First-principles data

PBEsol gives As_S (site 1 of 6) in trigonal Hf2S3Se (P3m1, trigonal) (4.17% As-doped) (remark: doubtful: the moment doesn't fit the electron count, so bands are partly filled on this k-mesh) a cell spin magnetic moment of 0.554 μB and a maximum local spin moment of 0.211 μB. r2SCAN gives Te_Sb (site 3 of 3) in monoclinic In2Ga2AsSb3 (Pm, monoclinic) (on 1 of 12 sublattice sites) (remark: doubtful: the moment doesn't fit the electron count, so bands are partly filled on this k-mesh) a cell spin magnetic moment of 0.556 μB and a maximum local spin moment of 0.047 μB. WC predicts that In substituting for Zn in ZnAl2Te4 (P-42m) (1 in 4) (remark: doubtful) has a cell spin magnetic moment of 0.319 μB and a maximum local spin moment of 0.047 μB. r2SCAN predicts that F_O (site 2 of 3) in monoclinic BaV2O6 (barium metavanadate) (C2/m, monoclinic) (on 1 of 36 sublattice sites) has a cell spin magnetic moment of 1 μB and a maximum local spin moment of 0.519 μB. LDA+U gives Mg_Sn in orthorhombic Ca2SnO4 (calcium orthostannate) (Pbam, orthorhombic) (on 1 of 4 sublattice sites) a cell spin magnetic moment of 2 μB and a maximum local spin moment of 0.321 μB. PBEsol gives a neutral Sn-on-Na antisite (site 2 of 2) in Na2CdSnCl6 (R3) (30-atom cell) (remark: doubtful) a cell spin magnetic moment of 0.122 μB and a maximum local spin moment of 0.031 μB. EV93 predicts that Hf_Lu in monoclinic Lu2Ti2O7 (lutetium titanate) (C2/m, monoclinic) (on 1 of 6 sublattice sites) has a cell spin magnetic moment of 0.994 μB and a maximum local spin moment of 0.365 μB. r2SCAN+rVV10 gives Cu_Ge (site 2 of 2) in monoclinic Ge2Sb4S3Te5 (Cm, monoclinic) (on 1 of 6 sublattice sites) (remark: doubtful) a cell spin magnetic moment of 0.318 μB and a maximum local spin moment of 0.024 μB. r2SCAN predicts that V_La (q = 0) in orthorhombic KLaTi2O6 (potassium lanthanum titanium oxide) (Imm2, orthorhombic) (supercell size: 40 atoms) has a cell spin magnetic moment of 3 μB and a maximum local spin moment of 0.210 μB. PBEsol gives Mn_Ti in LiNbO3-type magnesium metatitanate (R3c, rhombohedral) (12.5% Mn-doped) a cell spin magnetic moment of 3 μB and a maximum local spin moment of 2.452 μB. r2SCAN+rVV10 gives Mo_Sn in rhombohedral CaSnO3 (calcium tin oxide) (R-3, rhombohedral) (on 1 of 6 sublattice sites) a cell spin magnetic moment of 2 μB and a maximum local spin moment of 1.244 μB. PBEsol predicts that an Ag dopant on a Be site in zinc blende beryllium selenide (1 out of 27) (remark: doubtful) has a cell spin magnetic moment of 0.240 μB and a maximum local spin moment of 0.035 μB. r2SCAN+rVV10 predicts that Mo substituting for Ru in Ba3CaRu2O9 (P63/mmc) (1 in 4) (remark: not the ground state) has a cell spin magnetic moment of 6 μB and a maximum local spin moment of 1.272 μB. PBEsol gives Ga substituting for Cd (site 2 of 2) in AcCd2BiO6 (R3) (1 in 6) (remark: doubtful: the moment doesn't fit the electron count, so bands are partly filled on this k-mesh) a cell spin magnetic moment of 0.875 μB and a maximum local spin moment of 0.163 μB. r2SCAN+rVV10 predicts that Zn_Ga in monoclinic YGaAl2N4 (yttrium gallium aluminum nitride) (Pm, monoclinic) (on 1 of 4 sublattice sites) has a cell spin magnetic moment of 1 μB and a maximum local spin moment of 0.206 μB. WC gives Rh_Si in orthorhombic Si2CN4 (Aea2, orthorhombic) (25% Rh-doped) a cell spin magnetic moment of 0.998 μB and a maximum local spin moment of 0.367 μB. HSE06 predicts that As_Se (site 2 of 5) in trigonal Cd8S3Se5 (P3m1, trigonal) (on 1 of 15 sublattice sites) (remark: doubtful: the k-mesh, or the interpolation on it, may be too coarse) has a cell spin magnetic moment of 0.000 μB and a maximum local spin moment of 0.000 μB. PBEsol predicts that Pd_In in zinc blende indium(III) nitride (on 1 of 16 sublattice sites) (remark: doubtful: the moment doesn't fit the electron count, so bands are partly filled on this k-mesh) has a cell spin magnetic moment of 2.037 μB and a maximum local spin moment of 0.807 μB. PBEsol+SOC gives Hf_Al in chalcopyrite copper aluminum sulfide (I-42d, tetragonal) (on 1 of 10 sublattice sites) a cell spin magnetic moment of 0.956 μB, a maximum local spin moment of 0.495 μB and a largest absolute orbital contribution to an atom's magnetic moment of 0.204 μB. LDA gives K_Sr in α-strontium metatantalate (on 1 of 4 sublattice sites) a cell spin magnetic moment of 0.996 μB and a maximum local spin moment of 0.394 μB. r2SCAN+rVV10 predicts that As_Se (site 1 of 4) in monoclinic PbCd3Se4 (lead cadmium selenide) (Pm, monoclinic) (6.25% As-doped) has a cell spin magnetic moment of 0.926 μB and a maximum local spin moment of 0.146 μB. PBEsol predicts that V_Ni (q = 0) (site 1 of 2) in triclinic AgNiSO4F (P-1, triclinic) (supercell size: 32 atoms) (remark: doubtful: the moment doesn't fit the electron count, so bands are partly filled on this k-mesh) has a cell spin magnetic moment of 3.778 μB and a maximum local spin moment of 1.693 μB. BEEF-vdW gives As_Se in trigonal InGa3Te3Se (P3m1, trigonal) (on 1 of 4 sublattice sites) (remark: doubtful: the moment doesn't fit the electron count, so bands are partly filled on this k-mesh) a cell spin magnetic moment of 0.554 μB and a maximum local spin moment of 0.045 μB. r2SCAN+rVV10 predicts that Bi_Se (site 3 of 7) in rhombohedral Cd5Zn2Se7 (cadmium zinc selenide) (R3m, rhombohedral) (on 1 of 21 sublattice sites) has a cell spin magnetic moment of 1 μB and a maximum local spin moment of 0.253 μB. r2SCAN predicts that Sb_Cd (site 4 of 4) in orthorhombic Cd4Zn3Te7 (cadmium zinc telluride) (Imm2, orthorhombic) (on 1 of 8 sublattice sites) has a cell spin magnetic moment of 1 μB and a maximum local spin moment of 0.369 μB. r2SCAN predicts that Ce_Y in 2H-YCuO2 (P6_3/mmc, hexagonal) (on 1 of 8 sublattice sites) has a cell spin magnetic moment of 1 μB and a maximum local spin moment of 0.823 μB. r2SCAN+rVV10 gives S_I in trigonal CaMn2I6 (calcium manganese iodide) (P-31m, trigonal) (on 1 of 18 sublattice sites) a cell spin magnetic moment of 29 μB and a maximum local spin moment of 4.634 μB. LC-ωPBE predicts that vanadium incorporated on the silicon sublattice in orthorhombic CuSiO3 (copper metasilicate) (Pmma, orthorhombic) (on 1 of 8 sublattice sites) (remark: not the ground state; doubtful) has a cell spin magnetic moment of 7 μB and a maximum local spin moment of 0.793 μB. HSE06 predicts that Ge_Al (site 1 of 2) in trigonal Ga3Al2BAs6 (P3m1, trigonal) (on 1 of 6 sublattice sites) (remark: doubtful) has a cell spin magnetic moment of 0.500 μB and a maximum local spin moment of 0.065 μB. MGGAC predicts that S_N (4-fold site) in monoclinic Li3H3N2 (Pm, monoclinic) (on 1 of 8 sublattice sites) (remark: doubtful) has a cell spin magnetic moment of 0.991 μB. TPSS predicts that V_Al (q = 0) in rhombohedral AlBN2 (R3m, rhombohedral) (supercell size: 64 atoms) has a cell spin magnetic moment of 3 μB and a maximum local spin moment of 0.578 μB. r2SCAN predicts that V_F (q = 0) in tetragonal Rb2SiH5F (I4mm, tetragonal) (supercell size: 36 atoms) has a cell spin magnetic moment of 1 μB and a maximum local spin moment of 0.105 μB.